Relaxed structures from a DFT study of the aqueous cleavage of the Ge-O bond of Ge(GeH3)(OH)2-OGeH3 (a cluster model of germanium's native oxide) by HF with H3O⁺; 3 further explicit waters, its parts already together

They can include metastable forms and fragments. Learned potentials proposed many of the starting structures.

The reactants' complex (1 F, 3 Ge, 18 H and 7 O atoms, charge +1, singlet), relaxed in B3LYP-D4 in a continuum of water:
29
pbc="F F F"
O -0.595 1.456 1.109
Ge 0.813 0.305 1.077
O -0.031 -1.286 0.995
Ge 2.416 0.588 2.898
O 1.477 0.439 -0.597
Ge 3.207 0.726 -1.158
F -2.632 -1.321 1.934
O -0.354 0.089 -2.325
O -0.979 -2.211 -1.364
O -2.21 1.337 -1.036
O -3.32 -1.086 -0.364
H -0.354 2.331 1.455
H -0.874 -1.292 1.5
H 1.657 0.256 4.188
H 3.568 -0.392 2.646
H 2.89 2.046 2.875
H 3.781 -0.658 -1.492
H 3.932 1.407 0.009
H 3.05 1.624 -2.39
H -2.96 -1.212 0.962
H -1.119 0.647 -1.947
H -0.607 -0.876 -2.111
H 0.439 0.271 -1.684
H -0.639 -3.061 -1.681
H -0.532 -2.016 -0.497
H -1.672 1.52 -0.219
H -2.607 2.176 -1.315
H -2.663 -1.643 -0.838
H -3.082 -0.164 -0.631

The products' complex (1 F, 3 Ge, 18 H and 7 O atoms, charge +1, singlet), relaxed in B3LYP-D4 in a continuum of water:
29
pbc="F F F"
O -1.592 -0.118 0.407
Ge -1.626 -1.367 -0.868
O -0.204 -2.402 -0.454
Ge -1.97 -0.698 -3.196
O -0.058 1.983 -0.326
Ge 1.207 1.597 -1.622
F -2.987 -2.355 -0.252
O -1.1 -0.761 2.981
O 1.359 -0.103 2.749
O 1.075 2.357 2.109
O 2.076 -1.407 0.664
H -1.04 0.671 0.153
H 0.007 -3.049 -1.149
H -3.384 -1.153 -3.578
H -1.821 0.826 -3.218
H -0.888 -1.402 -4.02
H 0.927 0.152 -2.046
H 0.995 2.616 -2.747
H 2.551 1.743 -0.9
H -1.363 -0.581 2.04
H -0.638 2.713 -0.595
H -1.241 -1.711 3.116
H 0.388 -0.409 2.91
H 1.301 0.897 2.506
H 1.676 -0.605 1.907
H 0.664 2.309 1.207
H 1.906 2.844 1.992
H 2.523 -0.848 0.009
H 1.257 -1.738 0.217

An intermediate (1 F, 3 Ge, 18 H and 7 O atoms, charge +1, singlet), relaxed in B3LYP-D4 in a continuum of water:
29
pbc="F F F"
O -0.559 -2.081 -0.73
Ge -0.416 -0.69 0.997
O 1.335 -1.142 0.844
Ge -2.162 -1.935 2.161
O -0.777 0.668 -0.139
Ge -2.281 0.876 -1.172
F -0.022 0.481 2.431
O 0.678 -1.124 -2.885
O 1.251 2.135 -0.537
O 1.747 2.455 1.954
O 2.582 0.038 -1.25
H -1.472 -2.3 -0.978
H 1.817 -0.826 1.626
H -1.468 -2.712 3.287
H -2.85 -2.874 1.164
H -3.133 -0.888 2.722
H -2.723 2.322 -0.92
H -3.292 -0.165 -0.674
H -1.839 0.634 -2.622
H 0.373 1.597 -0.423
H 0.124 -0.414 -3.248
H 1.435 -0.663 -2.456
H -0.121 -1.735 -1.565
H 1.907 1.432 -0.866
H 1.519 2.36 0.431
H 1.455 3.301 2.327
H 1.092 1.785 2.263
H 2.254 -0.487 -0.473
H 3.547 -0.05 -1.269

An intermediate (1 F, 3 Ge, 18 H and 7 O atoms, charge +1, singlet), relaxed in B3LYP-D4 in a continuum of water:
29
pbc="F F F"
O 0.717 -0.16 1.853
Ge 1.767 0.119 0.377
O 1.589 1.803 -0.295
Ge 2.937 -1.698 -0.748
O -0.012 -0.183 -0.655
Ge -0.368 0.34 -2.4
F 3.205 0.65 1.461
O -1.475 1.172 1.921
O -0.725 3.052 0.363
O -1.407 -2.362 0.052
O -3.173 -0.36 0.755
H 1.25 -0.074 2.661
H 2.359 2.341 -0.049
H 4.032 -1.072 -1.625
H 1.937 -2.49 -1.602
H 3.562 -2.586 0.338
H 0.99 0.332 -3.107
H -0.994 1.732 -2.289
H -1.336 -0.731 -2.911
H -0.475 -1.027 -0.407
H -1.259 1.958 1.287
H -2.185 0.581 1.471
H -0.612 0.62 1.949
H 0.133 2.649 0.066
H -1.267 3.113 -0.439
H -1.032 -2.895 0.772
H -1.617 -2.993 -0.656
H -2.653 -1.166 0.523
H -3.889 -0.665 1.334

The reactants' complex (1 F, 3 Ge, 18 H and 7 O atoms, charge +1, singlet), relaxed in B3LYP-D4 in a continuum of water:
29
pbc="F F F"
O 0.469 -0.011 3.189
Ge 0.385 -0.176 1.409
O -0.867 1.014 0.928
Ge 2.426 -0.408 0.085
O -0.651 -1.727 1.27
Ge -1.527 -2.683 2.642
F 0.181 3.445 0.427
O 1.581 3.029 -1.466
O -1.753 0.363 -1.586
O 0.324 1.348 -3.083
O -1.293 -2.244 -1.088
H 1.272 -0.409 3.563
H -0.497 1.92 0.801
H 1.965 -0.673 -1.351
H 3.185 -1.594 0.688
H 3.197 0.909 0.222
H -2.221 -3.78 1.836
H -2.466 -1.665 3.288
H -0.391 -3.164 3.542
H 0.799 3.265 -0.394
H 1.12 2.389 -2.09
H -0.911 -1.996 0.28
H 2.395 2.583 -1.18
H -2.655 0.665 -1.773
H -1.543 0.665 -0.666
H -0.472 1.008 -2.604
H -0.021 1.795 -3.87
H -1.503 -1.327 -1.411
H -0.528 -2.539 -1.607

The products' complex (1 F, 3 Ge, 18 H and 7 O atoms, charge +1, singlet), relaxed in B3LYP-D4 in a continuum of water:
29
pbc="F F F"
O 0.598 1.644 -0.906
Ge 0.54 1.625 0.869
O 1.081 -0.082 1.391
Ge -1.402 2.39 2.151
O -1.183 -0.029 -1.878
Ge -0.365 -1.577 -2.421
F 2.061 2.469 1.227
O -2.834 -0.623 0.277
O -0.806 -1.712 1.743
O 2.973 -1.124 0.122
O 2.834 0.477 -2.023
H -0.119 1.053 -1.301
H 0.312 -0.773 1.551
H -2.579 2.339 1.174
H -1.538 1.403 3.312
H -1.059 3.813 2.601
H 0.566 -1.111 -3.546
H 0.399 -2.155 -1.222
H -1.467 -2.527 -2.916
H 3.817 -0.982 0.579
H -1.814 -0.207 -1.142
H -3.575 -1.215 0.068
H -3.24 0.163 0.676
H -1.063 -1.757 2.678
H -1.592 -1.343 1.266
H 3.019 -0.579 -0.715
H 2.514 -0.009 -2.799
H 1.882 -0.531 0.867
H 2.041 0.957 -1.683

An intermediate (1 F, 3 Ge, 18 H and 7 O atoms, charge +1, singlet), relaxed in B3LYP-D4 in a continuum of water:
29
pbc="F F F"
O 2.147 -0.708 -0.955
Ge 1.2 -0.629 0.584
O -0.345 -1.405 -0.606
Ge 0.831 -2.323 2.305
O 0.241 0.984 0.617
Ge 0.963 2.699 0.919
F 2.571 0.305 1.444
O 1.329 1.257 -2.755
O -1.17 0.278 -2.525
O -2.179 1.061 -0.078
O -2.591 -1.532 0.901
H 3.071 -0.469 -0.774
H -0.627 -0.844 -1.385
H -0.372 -1.836 3.126
H 0.527 -3.651 1.604
H 2.106 -2.39 3.152
H -0.234 3.571 0.537
H 1.319 2.745 2.403
H 2.145 2.809 -0.042
H -1.176 -1.558 -0.083
H 1.438 2.105 -2.297
H 1.68 0.586 -2.122
H -0.306 0.727 -2.729
H -2.539 0.225 0.29
H -1.521 -0.047 -3.368
H -2.058 0.876 -1.037
H -0.771 0.997 0.338
H -2.368 -1.685 1.834
H -3.312 -2.15 0.701
